holmium tin selenide (Ho3SnSe2) (space group P-3m1) by r²SCAN+rVV10 -> shear modulus 41 GPa, Young's modulus 103 GPa
HfNbC (space group Imma) by r²SCAN -> energy of formation -0.61 eV per atom